At the PBE0-D3(BJ)//ωB97X-D3(BJ) level, the gas-phase dissociative ionization e⁻ + Zn(NMe2) → Zn⁺ + NMe2 + 2 e⁻ (remark: not checked against measurements) shows a thermochemical threshold energy at 0 K of 9.66 eV.
At the ωB97M-V/SMD//B3LYP-D4 with no outer waters and a literature proton hydration energy level, the ionization of the monoanion [AsO2(HO2)(OH)]⁻ to the dianion [AsO3(HO2)]²⁻ and H⁺ in aqueous media (ligand, in any protonation state: peroxide) (remark: this method missed its lab check; the method's mean absolute error on like measurements is 4.1 log units) shows a pKa at 25 °C of 11.4 and a standard Gibbs energy of reaction at 25 °C of 64.8 kJ/mol.
According to rev-vdW-DF2//r2SCAN+rVV10, the removal of one surface atom as H2O(g) on hydroxylated monoclinic ZrO2(-111), with 4.5 bridging OH per nm², after adsorbing 6.0 HF per nm² (1.33 nm² cell) (remark: not checked against measurements; a rebuilt layer, which a real surface needn't reach; an upper bound) has a removal energy (at the easiest site found, with any ligands taken from the surface) of 0.91 eV.
At the r²SCAN level, wurtzite AlN with Mg on 16.7% of the cation sites and Si on 16.7% of the cation sites (stress-free, one quasi-random Al32Mg8Si8N48 cell) shows a static permittivity perpendicular to c (at fixed strain) of 8.11 and a static permittivity along c (at fixed strain) of 9.41.
According to LAK ΔSCF on r2SCAN geometries, a Zn atom (neighbours O at 2.01, 2.13, 2.15, 2.26 and 2.34 Å; H at 1.71 Å; nearest metal Zn at 2.82 Å; 1.71 Å from the defect) at interstitial H (charge -1; as H on metal; nearest metals Zn at 1.7 Å, Zn at 1.7 Å, In at 2.6 Å, Zn at 2.8 Å and Zn at 3.0 Å) in amorphous indium zinc oxide with an atomic In:Zn ratio of 1:3 (remark: not checked against measurements; a learned potential made the glass; usually not the lowest form at this charge; includes a lasting rearrangement of the glass; without the cell's charged background, about 0.2 eV higher per unit of positive charge) has a core-level Zn 2p binding-energy shift (relative to its element's mean in the defect-free film) of -0.19 eV.
According to rev-vdW-DF2//PBE0-D3(BJ), the gas-phase reaction SiH3Br → SiHBr + H2 (remark: not checked against measurements) has a reaction enthalpy at 298 K of 173.4 kJ/mol.
At the LAK ΔSCF on r2SCAN geometries level, a Ti atom (bonded to 5 N at 2.05 to 2.16 Å; 2.1 Å from the defect's centre; in the electrode's outer plane) at an O vacancy (2.0 Å into the monoclinic HfO2(010) from the electrode's outer plane) in a stack of TiN(001)–monoclinic HfO2(010)–TiN(001) sandwich structure (remark: atoms' shifts narrowly missed their lab check; one small model of the interface; the stack has a lower, rebuilt form) shows a core-level Ti 2p3/2 binding energy (from the Fermi level, calibrated to one measured line) of 454.77 eV and a core-level Ti 2p binding-energy shift (relative to the mean line inside the electrode without the defect) of -0.20 eV.
According to r2SCAN + T-matrix and Boltzmann transport, Br incorporated on the N sublattice in wurtzite GaN (q = +2, defect density 1×10²⁰ cm⁻³, without phonon-carrier scattering) (remark: this method missed its lab check on dopants that give free carriers; the defect's scattering is probably a little low) has a mean phonon-defect scattering rate from the force-constant change alone (1 THz) of 0.053 ns⁻¹, a mean phonon-defect scattering rate from the force-constant change alone (1.5 THz) of 0.31 ns⁻¹, a mean phonon-defect scattering rate from the force-constant change alone (2 THz) of 1.2 ns⁻¹, a mean phonon-defect scattering rate from the force-constant change alone (3 THz) of 50 ns⁻¹, a mean phonon-defect scattering rate from the force-constant change alone (4 THz) of 91 ns⁻¹ and a mean phonon-defect scattering rate from the force-constant change alone (6 THz) of 79 ns⁻¹.
According to HSE, Ga incorporated on the Hf sublattice in monoclinic HfZrO4 in No. 7 (polar orthorhombic phase, Hf and Zr in alternate (001) planes, charge -2, spin 1/2, about C1 symmetry, nucleus: O with 2 Zr at 2.11 to 2.17 Å, 1 Hf at 2.18 Å and 1 Ga at 2.28 Å, 2.28 Å from the atom with the most spin) (remark: this charge is never the stable one) has a net p spin on the atom (in its PAW sphere) of 0.027 electrons.
At the CCSD(T)//ωB97X-D3(BJ) level, the electron-induced loss of a singly charged chlorine cation from gas-phase WCl2Br2 leaving neutral WClBr2 and 2 free electrons (remark: not checked against measurements) shows a thermochemical threshold energy at 0 K of 16.68 eV.
According to BEEF-vdW on rescaled rev-vdW-DF2 geometries, subsurface interstitial H under the Ru(0001) surface (the most weakly bound atom of an adsorbed layer of 15.7 H atoms/nm² (9 per cell), with the others left on the surface, most stable site 2.15 to 4.3 Å deep) (remark: the same calculation in rev-vdW-DF2 missed its lab check on pure metals) has an energy relative to H on the surface of 0.80 eV.
At the LAK on r2SCAN geometries level, an O atom (bonded to 2 In, 1 Ga and 1 Zn at 1.98 to 2.18 Å) in InGaZnO4 (amorphous, quench rate = 270 K/ps) (sample 3, generated by quenching, no defect introduced) (remark: such values missed their lab check; a learned potential made the glass; the sign means little, as η is near 1) shows a quadrupole coupling C_Q of ¹⁷O of 1.35 MHz.
According to RPBE, Mo_1 on Ir(100) (remark: the same calculation in r2SCAN+rVV10 missed its lab check on metal adatoms) has an adsorption energy from the free atom (negative if bound) of -5.622 eV.
At the harmonic transition-state theory on optB88-vdW//rev-vdW-DF2 level, Ti(NH3)F3* → Ti(NH2)(HF)F2* on N/Ti-terminated TiN(100) (remark: the same calculation in rev-vdW-DF2 missed its lab check on barriers; no saddle, and the path may rise further) shows a log10 of the forward rate constant in s⁻¹ (200 °C) of -3.1, a log10 of the forward rate constant in s⁻¹ (300 °C) of -0.3, a log10 of the forward rate constant in s⁻¹ (400 °C) of 1.6 and a log10 of the backward rate constant in s⁻¹ (300 °C) of 11.6.
According to optB88-vdW//r2SCAN+rVV10, the reaction C6H4N3* + H2O → benzotriazole + OH* at a full inhibitor layer of benzotriazole (bound by benzotriazole → C6H4N3* + ½ H2; 4.7 per nm²) on clean Cu(111) surface (1.48 nm² supercell) (remark: r2SCAN+rVV10 missed its lab check on layers' densities and losses; includes a rearrangement of the surface) has an activation barrier (from the adsorbed state) of 0.08 eV.
At the DD-PBE0 on HSE06 geometries level, interstitial Al in wurtzite AlN in P63mc (charge +2, spin 1/2, about C3v symmetry) (remark: this charge is never the stable one) shows a net spin on all the Al atoms of 0.59 electrons and a net spin on all the N atoms of 0.41 electrons.
At the r²SCAN level, a Ga atom (bonded to 5 O; 3.52 Å from the defect) at an O vacancy holding one H (charge -1; as H on metal; the missing O was bonded to 3 Ga; nearest metals Ga at 1.7 Å, Ga at 1.9 Å, Ga at 2.2 Å, Ga at 2.7 Å and Ga at 3.2 Å) in amorphous Ga2O3 (remark: such values missed their lab check; a learned potential made the glass; metals trap two of the electrons, and in HSE06 such forms are almost never as stable as charge +1) shows a quadrupole coupling C_Q of ⁷¹Ga of -18.8 MHz and a field-gradient asymmetry η of 0.75.
At the LAK on r2SCAN geometries level, an O atom (bonded to 1 Ga and 3 Zn at 1.83 to 2.15 Å) in amorphous InGaZnO_x (In/Ga/Zn molar ratio 5/1/6) (sample 3, generated by quenching, no defect introduced) (remark: such values missed their lab check; a learned potential made the glass) shows a quadrupole coupling C_Q of ¹⁷O of -2.46 MHz.
According to transition-state theory on RPBE//r2SCAN+rVV10, the etch step (*Si)3Si(NH2) + H2O(g) → (*Si)2Si(NH2)(OH) + *SiH (H2O breaking the Si-Si back bond) on Si(111) surface with each topmost Si atom bonded to one H atom (1.15 nm² surface cell) (remark: r2SCAN+rVV10 missed its lab check on barriers) has a log10 of the rate of crossing the barrier in s⁻¹ (from the gas at 1 Torr, per free site, 25 °C) of -34.4, a log10 of the rate of crossing the barrier in s⁻¹ (from the gas at 1 Torr, per free site, 250 °C) of -18.9 and a log10 of the rate of crossing the barrier in s⁻¹ (from the gas at 1 Torr, per free site, 600 °C) of -10.6.
According to PBE0-D3(BJ)//ωB97X-D3(BJ), the gas-phase dissociative ionization e⁻ + 1,3-C4H6 → CH2CHCCH2 + H⁺ + 2 e⁻ (parent molecule: 1,3-butadiene) has a thermochemical threshold energy at 0 K of 17.67 eV.
At the HSE06 on r2SCAN geometries level, an O atom (bonded to 3 In and 1 Zn; 3.45 Å from the defect) at an O vacancy (charge 0; the missing O was bonded to 2 In, 1 Ga and 1 Zn; nearest metals Ga at 1.3 Å, In at 2.0 Å, In at 2.4 Å, Zn at 2.5 Å and In at 3.5 Å) in amorphous InGaZnO_x (In/Ga/Zn molar ratio 4/1/1) (remark: such values missed their lab check; a learned potential made the glass) shows a quadrupole coupling C_Q of ¹⁷O of 1.70 MHz.
According to RPBE, W at the coincidence interface of Mo(001) with TiN(001) (one solute atom per 0.79 nm², matched at 8:9 surface cells, rotated by 45°, TiN strained by -0.7% and -0.7%) (remark: not checked against measurements; an idealized interface, with no sites tried inside the TiN) has a segregation energy from a substitutional site in bulk Mo (negative if bound) (most stable site) of 0.15 eV.
At the r2SCAN+rVV10 level, the band of the rock of CH3 bonded to C (mixed with the C-C stretch of CH3 bonded to C; the 3rd highest in wavenumber of 4 such; 2 modes per cell) at the reacting site after the step N-H* + Hf(NEtMe)4 → N-Hf(NEtMe)3* + HNEtMe on α-cristobalite SiO2(101) with 4.9 NH2 per nm² (1.6 nm² cell) (remark: not checked against measurements; one of several forms of this termination; the product may have lower forms) shows an infrared intensity (per cell, field normal to the surface) of 10 km/mol.
At the HSE level, BaPtSn3 in I4mm (r2SCAN structure) shows a product ρλ of resistivity and mean free path (constant mean free path, along a) of 19.3 ×10⁻¹⁶ Ω m², a product ρλ of resistivity and mean free path (constant mean free path, along c) of 26.2 ×10⁻¹⁶ Ω m² and a product ρλ of resistivity and mean free path (constant mean free path, from the conductivity's mean over directions) of 21.2 ×10⁻¹⁶ Ω m².
At the DD-PBE0 on HSE06 geometries level, a N antisite on the Si site in β-Si3N4 (0 charge state, S = 1/2, symmetry close to C1) shows a net spin on all the N atoms of 0.92 electrons and a net spin on all the Si atoms of 0.08 electrons.
At the r2SCAN+rVV10 level, Al(NMe2)3 adsorbed on bare CoSi2(111), ending in a Si-Co-Si trilayer (associative (non-dissociative) adsorption at 0.91 nm⁻²) shows a shortest bond from adsorbate Al to surface Co of 2.42 Å, a shortest bond from adsorbate N to surface Si of 1.91 Å, a largest change in Al-N bond length on adsorption of 0.237 Å, a largest change in C-N bond length on adsorption of 0.042 Å and a largest change in C-H bond length on adsorption of -0.013 Å.
According to PBEsol + a wind-force scattering model, the jump of one host Hf atom into a neighboring Hf vacancy in HfAl in Cmcm (4.12 Å jump with fractional vector 0, -0.33, 0.5) (remark: the same calculation in r2SCAN missed its lab check; its sign is often wrong in transition metals) has an electron-wind coefficient K, the wind's effective charge times the resistivity (negative if pushed along the electron flow) (current along the jump) of -226 μΩ cm.
At the r2SCAN+SOC + Boltzmann transport with a constant mean free path level, hexagonal BaPdAs in No. 187 (at the r2SCAN equilibrium geometry) (remark: the same calculation in r2SCAN missed its lab check; without dispersion, so weakly bound layers or chains may lie too far apart; so anisotropic that a polycrystal's value can lie far from the mean) shows an ordinary weak-field Hall coefficient at 295 K (negative if electron-like) (field along a) of 8.27 ×10⁻¹⁰ m³/C, an ordinary weak-field Hall coefficient at 295 K (negative if electron-like) (field along c) of 5.23 ×10⁻¹⁰ m³/C and an ordinary weak-field Hall coefficient at 295 K (negative if electron-like) (averaged over directions) of 7.26 ×10⁻¹⁰ m³/C.
According to r²SCAN, Y incorporated on the Ga sublattice in zincblende GaAs has a Bader charge of the Y atom (defect charge 0) of 1.78 e.
At the LAK + Boltzmann transport with a constant mean free path level, hexagonal YCuIn in No. 189 (at the r2SCAN equilibrium geometry) (remark: not checked against measurements) shows a transverse orbital magnetoresistance Δρ/ρ (averaged over three axes, with field times mean free path at 100 T nm) of 1.3 %, a transverse orbital magnetoresistance Δρ/ρ (averaged over three axes, with field times mean free path at 1000 T nm) of 34 %, a longitudinal orbital magnetoresistance Δρ/ρ (averaged over three axes, with field times mean free path at 100 T nm) of 0.67 % and a longitudinal orbital magnetoresistance Δρ/ρ (averaged over three axes, with field times mean free path at 1000 T nm) of 14 %.
At the r2SCAN+rVV10 level, the etch step (*Ge)(*GeH)GeF2 + HCl(g) → (*Ge)GeClF2 + *GeH2 (HCl breaking the Ge-Ge chain bond; once the site has reacted with 1 HF) on Ge(110) surface with each topmost Ge atom bonded to one H atom (1.36 nm² surface cell) shows a Ge-Cl distance at the transition state (a bond that the reaction forms) of 2.57 Å, a Ge-H distance at the transition state (a bond that the reaction forms) of 1.78 Å, a Cl-H distance at the transition state (a bond that the reaction breaks) of 1.63 Å, a Ge-Ge distance at the transition state (a bond that the reaction breaks) of 2.90 Å and a lower bound on the transition state's imaginary frequency of 726 cm-1.
According to scalar-relativistic Hartree-Fock, a two-atom system of uncharged Lu and Tl in free space (lowest-energy electronic solution found, head-on encounter, energy as ECM) (remark: not checked against measurements; lacks spin-orbit coupling, which matters here) has a distance of closest approach (at 1 eV) of 2.366 Å, a distance of closest approach (at 3 eV) of 2.185 Å, a distance of closest approach (at 10 eV) of 1.897 Å, a distance of closest approach (at 30 eV) of 1.596 Å and a distance of closest approach (at 100 eV) of 1.275 Å.